First-principles data

We ran vdW-DF on rhombohedral BiAgNH (R3m) and found that its energy of formation is 0.56 eV/atom.
When monoclinic BiSn$_2$Sb$_3$Te$_8$ (Cm) ((100) plane strained biaxially by +1.5%) is calculated with DFT-r2SCAN, the calculated smallest direct gap is 0.245 eV.
When rhombohedral Fe$_2$BiLaO$_6$ (R3) ((0001) plane strained biaxially by -1.6%) is calculated with DFT-r2SCAN, the volume is 12.2 Å³/atom.
We ran DFT-r2SCAN on monoclinic NiRuSi$_2$ (P2$_1$) (under uniaxial strain of -1% in the [010] direction) and found that its lattice constant a is 4.578 Å, its lattice constant b is 4.566 Å, its lattice constant c is 4.584 Å, its density is 7.482 g/cm³, its mean distance to the nearest neighbour is 2.366 Å and its shortest distance from Ni to its first shell of neighbours is 2.352 Å.